Computed values

Task: estimate the DFT-PBEsol result for a sheet of HfSn2Se6 (-0.75% biaxial strain in its plane).
Answer: CBM depth below vacuum 5.51 eV